Computed values

r2SCAN with spin–orbit coupling predicts that InCo2CrC (P4/mmm) has an orbital moments (spins along c, Cr) of -0.005 μB, an orbital moments (spins along c, In) of -0.002 μB and an orbital moments (spins along a, Cr) of 0.008 μB.
a learned potential gives amorphous Si–As–Sb–S (9 at.% Si, 14 at.% As, 10 at.% Sb and 67 at.% S) (remark: the network and its density may be an artifact of the potential) a mean coordination of 2.429.
r2SCAN+rVV10 gives PtS2O8 (C2/m) (T/K = 300) a frequency below which heat is carried in 100 nm grains (50%) of 73 cm-1 and a frequency below which heat is carried in 100 nm grains (90%) of 316 cm-1.
r2SCAN meta-GGA gives huntite (CaMg3C4O12) (T/K = 300) a four phonon percent of heat carrying phonons scattering of 19 and a tunnelling percent of conductivity of 13.
r2SCAN+rVV10 with HSE06 band edges predicts that InAs(100) with a ZnSnAs2(100) overlayer, coincidence cell 3 (remark: not checked against measurements) has a valence offset (film less substrate) of 0.12 eV.
r2SCAN meta-GGA predicts that La2Sc2Si2N (I4/mmm) has a net magnetic moment of 0.0 μB per atom.
r2SCAN meta-GGA predicts that IrRu2LaB2 (Cmmm) has a field gradient Vzz (B) of 0.13 ×10²¹ V/m², a field gradient's asymmetry (B) of 0.86 and a quadrupole coupling size (B) of 0.131 MHz.
r2SCAN meta-GGA predicts that Ni6Mo6C (Fd-3m) has a colour CIELAB (a*) of 4.
r2SCAN with HSE06's shift predicts that amorphous Ge31Sb18Te34Se17 (remark: a learned potential made the glass; this method failed a lab check: Tauc gap, between like materials) has a calculated Tauc gap of 0.509 eV.
r2SCAN meta-GGA gives La4SbN2 (Cmcm) a quadrupole coupling size (N) of 0.751 MHz and a highest NQR line (N) of 0.574 MHz.
HSE06 with spin–orbit coupling predicts that dipotassium rhodizonate (KC3O3) has a undoped conductivity over relaxation time (a, 900 K) of 0.00010 ×10¹⁸ per Ω m s, a undoped conductivity over relaxation time (b, 900 K) of 9.2e-05 ×10¹⁸ per Ω m s and a undoped conductivity over relaxation time (c, 900 K) of 0.00013 ×10¹⁸ per Ω m s.
r2SCAN with spin–orbit coupling predicts that VMgTlBr6 (C2) has a magnetic anisotropy constant of 0.072 MJ/m³ and a magnetic anisotropy energy of 0.13 meV per magnetic atom.
r2SCAN meta-GGA gives Co2VTi3 (P4/mmm) a universal anisotropy index of 0.26.
r2SCAN meta-GGA predicts that Pd2CeGe2 (I4/mmm) has a rms displacement at 298 K (Ce, c) of 0.089 Å, a rms displacement at 298 K (Ce, perpendicular to c) of 0.082 Å, a rms displacement at 298 K (Pd, c) of 0.098 Å, a rms displacement at 298 K (Pd, perpendicular to c) of 0.114 Å, a rms displacement at 298 K (Ge, c) of 0.091 Å and a rms displacement at 298 K (Ge, perpendicular to c) of 0.098 Å.
GW (G₀W₀@r2SCAN) gives Sb2AsS2 (C2/m) a calculated band gap with spin-orbit coupling of 0.69 eV.
r2SCAN meta-GGA gives ZnAg2Pt5B2 (P4/mbm) a field gradient's asymmetry (Ag) of 0.15.
r2SCAN+rVV10 gives the 197Au nuclear gamma resonance (NGR) spectrum of C11H7AuIN (P-1) a quadrupole splitting (Au) of -6.67 mm/s, a field gradient Vzz (Au) of -62.8 ×10²¹ V/m² and a field gradient's asymmetry (Au) of 0.05.
r2SCAN meta-GGA predicts that Sn4Cu3IrSr2 (P-4m2) has a field gradient Vzz (Ir) of -3.13 ×10²¹ V/m² and a field gradient's asymmetry (Ir) of 0.00.
r2SCAN with HSE06 band edges gives substitutional La on the Ba site in BaNO3Cl (Pnma) (μi fixed by the host's decomposition phases) a formation energy with Fermi level at valence band top (charge +1) of -0.72 eV, a formation energy with Fermi level at valence band top (charge 0) of 3.16 eV and a formation energy with Fermi level at valence band top (charge -1) of 7.37 eV.
r2SCAN with spin–orbit coupling predicts that Ta3MnRu4 (Pmmm) has a magnetic anisotropy constant of 0.37 MJ/m³ and a magnetic anisotropy energy of 0.28 meV per magnetic atom.
HSE06 hybrid DFT predicts that a random solid solution of SrZrxHf1−xO3 (x = 0.5) (Pnma) has a calculated gap bowing of 0.23 eV.
r2SCAN with spin–orbit coupling gives Fe2Ag2Sr3O5S2 (I4/mmm) an orbital moments (spins along c, Fe) of 0.018 μB and an orbital moments (spins along [110], Fe) of 0.018 μB.
r2SCAN meta-GGA predicts that ZnNa2Rb3F9 (P-3m1) has a spin wave stiffness of 286 meV Å² and an exchange stiffness of 0.99 pJ/m.
r2SCAN meta-GGA predicts that GaAuAg6 (P4/mmm) has a field gradient Vzz (Au) of 0.81 ×10²¹ V/m², a field gradient's asymmetry (Au) of 0.00, a quadrupole coupling size (Au) of 10.7 MHz and a highest NQR line (Au) of 5.37 MHz.
r2SCAN meta-GGA gives Al2Pt3Ti3 (P6_3/mcm) a field gradient Vzz (Pt) of -7.31 ×10²¹ V/m² and a field gradient's asymmetry (Pt) of 0.04.
r2SCAN with spin–orbit coupling gives conduction-band electrons in 51R-SiC a Seebeck coefficient at 300 K (doping 1e+18 per cm³) of -522 μV/K, a Seebeck coefficient at 300 K (doping 1e+19 per cm³) of -326 μV/K, a Seebeck coefficient at 300 K (doping 1e+20 per cm³) of -148 μV/K and a Seebeck coefficient at 300 K (doping 1e+21 per cm³) of -39 μV/K.
r2SCAN+U shifted to the HSE06 gap gives MgGe4V8O16F8 (P1) a direct absorption at 589 nm of 17 per μm.
r2SCAN with spin–orbit coupling gives InCo2Sc2 (Cmmm) a magnetic anisotropy constant of 0.086 MJ/m³, a magnetic anisotropy energy of 0.024 meV per magnetic atom, a magnetic anisotropy field of 0.88 T, a magnetic hardness parameter of 1.34 and a bound on the energy product of 12 kJ/m³.
HSE06 hybrid DFT gives Ge vacancy in GeS (P21/m) (remark: The perfect crystal gains by a distortion that a defect or a carrier set off in another calculation, so it is probably unstable at 0 K, and these numbers are for the undistorted form) a transition level above valence band (0/-1) of 0.00 eV, a transition level below conduction band (0/-1) of 0.47 eV, a transition level above valence band (-1/-2) of 0.03 eV and a transition level below conduction band (-1/-2) of 0.44 eV.
r2SCAN meta-GGA gives PtCoSi4 (R-3m) a field gradient Vzz (Pt) of 7.90 ×10²¹ V/m² and a field gradient's asymmetry (Pt) of 0.00.
r2SCAN meta-GGA predicts that HgCu2SiSeS3 (Cm) has a quadrupole coupling size (Hg) of 148 MHz, a highest NQR line (Hg) of 77.9 MHz and a field gradient's asymmetry (Si) of 0.68.
r2SCAN meta-GGA gives PbNa4Ge2S6 (C2) a rms displacement at 298 K (Na, a) of 0.155 Å, a rms displacement at 298 K (Na, b) of 0.148 Å, a rms displacement at 298 K (Na, c) of 0.152 Å, a rms displacement at 298 K (Pb, a) of 0.115 Å, a rms displacement at 298 K (Pb, b) of 0.115 Å and a rms displacement at 298 K (Pb, c) of 0.126 Å.